{"compound": "Nd3Tb3CrSbTe", "space_group": "P-6", "method": "DFT-PBEsol", "remark": "4f moments left out", "magnetic moment [μ_B/atom]": 0.00}
{"compound": "Cr4O7", "space_group": "#2", "method": "r²SCAN+U", "modulus of rigidity [GPa]": 114, "modulus of elasticity [GPa]": 290}
{"compound": "Na4Li7Cu3SnTe9", "space_group": "C2221", "system": "(710) surface", "method": "DFT-r2SCAN", "surface formation energy [J m⁻²]": 0.28}
{"compound": "Ti3SiO8", "space_group": "#14", "method": "r²SCAN+U", "volume [A^3/atom]": 9.8}
{"compound": "Ba2CuO2(BO3)", "space_group": "#176", "method": "DFT-r2SCAN", "density [g cm⁻³]": 4.96, "energy relative to competing phases [meV/atom]": 179, "E_coh [eV/atom]": 5.38}
{"compound": "Mg3Mn2N4", "space_group": "#166", "method": "DFT-r2SCAN", "formation energy [eV/atom]": -0.70}
{"compound": "Th4PaPt4Cd", "space_group": "P4/m", "method": "DFT-r2SCAN", "bulk modulus K [GPa]": 116}
{"compound": "K3SiTe3", "space_group": "#12", "method": "DFT-r2SCAN", "computed electronic band gap [eV]": 2.19}
{"compound": "TaFe2As3", "space_group": "#12", "method": "r²SCAN+rVV10", "magnetic moment [μ_B/atom]": 0.85}
{"compound": "Zn2Co3IrS8", "space_group": "#212", "method": "DFT-r2SCAN", "formation energy [eV/atom]": -0.65}
{"compound": "Sr2BiFeO6", "space_group": "#14", "method": "r²SCAN+U", "modulus of rigidity [GPa]": 72, "modulus of elasticity [GPa]": 185}
{"compound": "Mg6Bi3As", "space_group": "R-3", "method": "DFT-HSE06", "computed smallest direct gap [eV]": 0.75}
{"compound": "RbLi(NO3)2", "space_group": "#148", "system": "(11-26) surface plane", "method": "DFT-r2SCAN", "surface formation energy [J m⁻²]": 0.19}
{"compound": "Tl2Hg3Te4", "space_group": "#4", "method": "r²SCAN+rVV10", "modulus of rigidity [GPa]": 10.1, "modulus of elasticity [GPa]": 26.7}
{"compound": "Cs4CuAlTe4", "space_group": "I222", "system": "(010) surface", "method": "DFT-r2SCAN", "surface formation energy [J m⁻²]": 0.11}
{"compound": "LuYMgSnO6", "space_group": "P21", "method": "an optimally tuned hybrid (PBE-based)", "tuned short-range exact-exchange admixture [%]": 27.1, "spread of the Wannier function used for tuning [Å²]": 1.15}
{"compound": "ordered Mg0.5Zn0.5S", "space_group": "#92", "method": "r²SCANh", "formation energy [eV/atom]": -1.31}
{"compound": "CaNi4P2", "space_group": "P42/mnm", "method": "DFT-r2SCAN", "density [g cm⁻³]": 6.29, "energy relative to competing phases [meV/atom]": 17, "E_coh [eV/atom]": 4.63, "electronic density of states at the Fermi level N(EF) [per eV per atom]": 0.62}
{"compound": "Sr2Pb2HoCu3O8", "space_group": "#123", "method": "DFT-r2SCAN", "density [g cm⁻³]": 7.85, "energy relative to competing phases [meV/atom]": 15}
{"compound": "BaCaPb2Sn2", "space_group": "P-3m1", "method": "DFT-r2SCAN", "bulk modulus K [GPa]": 36}
{"compound": "MgSc3GeN5", "space_group": "#36", "method": "DFT-r2SCAN", "volume [A^3/atom]": 11.4}
{"compound": "CuMnFeO4", "space_group": "#91", "method": "PBE0", "site magnetic moment (max.) [μ_B]": 3.80, "μ0M [T]": 0.00, "E(lowest non-FM order) − E(FM) [meV per magnetic atom]": -126}
{"compound": "RaRhCuH6", "space_group": "#149", "method": "DFT-r2SCAN", "formation energy [eV/atom]": -0.31}
{"compound": "AuCrGeTe5", "space_group": "Pm", "method": "r²SCAN+rVV10", "site magnetic moment (max.) [μ_B]": 3.11, "μ0M [T]": 0.00, "Fermi-level spin polarization magnitude [%]": 0.00, "E(lowest non-FM order) − E(FM) [meV per magnetic atom]": -41.1}